Simulation summary

formula & symmetry & system & theory & remark & result \\
\hline
ligand-exchange reaction SiCl(CH3)3(g) + SiH3N(CH3)2(g) → Si(CH3)3(N(CH3)2)(g) + SiH3Cl(g) & - & - & ωB97X-D3(BJ) & - & Δ_rS(298 K, 1 bar) -7.1 J/(mol K); zero-point vibrational energy contribution to the heat of reaction -0.7 kJ/mol \\
gaseous HfBr3 & - & name: hafnium tribromide & ωB97M-V without VV10//ωB97X-D3(BJ) & not checked against measurements & average static electronic dipole polarizability 15.9 Å^3 \\
amorphous oxide with a metal composition of In:Ga:Zn = 1:1:4 & - & O atom (bonded to 2 In and 2 Zn; 3.07 Å from the defect) at an O vacancy holding two H (charge +2; as one H on metal and a hydroxyl; the missing O was bonded to 2 Ga and 1 Zn; nearest metals Ga at 1.8 Å, Zn at 1.9 Å, Ga at 2.0 Å, Ga at 3.2 Å and Ga at 3.4 Å) & LAK on r²SCAN geometries & such values missed their lab check; a learned potential made the glass & ¹⁷O quadrupolar coupling constant C_Q 2.66 MHz \\
amorphous Al2O3 with 7.2 OH per nm² & - & C atom (bonded to 3 H and Si; one of 3 alike) of intact adsorbed SiMe3(OH), coverage 0.90 per nm² & r²SCAN+rVV10 & one small patch, and a learned potential made the glass; the surface is metastable, as it has a lower form & d(C–H) 1.09 Å; d(C–Si) 1.86 Å; height above the topmost non-hydrogen atom of the adsorbate-free surface 0.8 Å \\
monoclinic HfO2 & P21/c & calcium-on-hafnium substitution neighboring a silicon-on-hafnium substitution, charge -2, C1 symmetry, local vibrational mode: the highest of 2, mainly a stretch of O-Si & PBEsol at r²SCAN's lattice & its lab check passed, but had no case like this; the structure may be metastable in r2SCAN & ν_harm 961 1/cm \\
gaseous TiMe⁺ & - & cation of: methyltitanium & ωB97M-V//ωB97X-D3(BJ) & - & ground-state spin multiplicity (2S + 1) 3 \\
TiCl4 adsorbed on GaN(0001) with NH2 on 3/4 of the top Ga atoms and NH3 on the remaining 1/4 & - & molecular adsorption, coverage 0.95 nm⁻² & RPBE-D3//r²SCAN+rVV10 & not checked against measurements; the slab has an unscreened polarization field & ΔE_ads (negative means binding) -0.44 eV \\
an O vacancy with added N near the interface of amorphous Al2O3 on bixbyite In2O3(001) & - & 0.1 Å into the amorphous Al2O3 from interface 1 & hybrid DFT (HSE06) & one site in one model; a metastable level; this method missed its lab check & ε(0/-1) relative to the valence band maximum of bixbyite In2O3 1.79 eV \\